First-principles data

| Compound | Space group | System | Method | Remark | Electron affinity (EA) [eV] | experiment |
|---|---|---|---|---|---|---|
| CdPbO2(0 1 0) slab | P2_1/m, No. 11 | film thickness 4.0 Å | GGA-PBE | - | 2.74 | - |
| 2H-GaP(11-20) slab | - | film thickness 15.3 Å | GGA-PBEsol | - | 3.95 | GaP (F-43m): electron affinity 3.7 eV |
| PbSnTe3(11-20) slab | R3m, No. 160 | film thickness 6.5 Å | GGA-PBE | - | 4.41 | - |
| tetragonal ZrO2(1 0 0) slab | - | film thickness 7.2 Å | LDA | - | 2.80 | ZrO2 (phase not stated): electron affinity 2.5 eV |
| SnZnS2 | - | sheet | GGA-PBE | doubtful | 4.31 | - |
| RbYS2(11-20) slab | R-3m, No. 166 | film thickness 8.2 Å | GGA-PBEsol | - | 2.09 | - |
| InTe | P63/mmc | sheet, 3 layers | PBE+D3 | - | 4.23 | - |
| K3Na2Cl5(0 1 0) slab | Immm, No. 71 | film thickness 9.1 Å | GGA-PBEsol | - | 1.35 | - |